Computed values

ZnAl2GeAs4 [I-42m, no. 121], start: r²SCAN; G₀W₀@r²SCAN; G0W0-corrected r2SCAN minimum direct band gap 1.95 eV; difference between the direct and fundamental band gaps (G0W0 from r2SCAN) 0.19 eV
Hf2(CN2)F6 [Cmmm, no. 65], start: r²SCAN; G₀W₀@r²SCAN; G0W0-corrected r2SCAN minimum direct band gap 6.41 eV; difference between the direct and fundamental band gaps (G0W0 from r2SCAN) 0.00 eV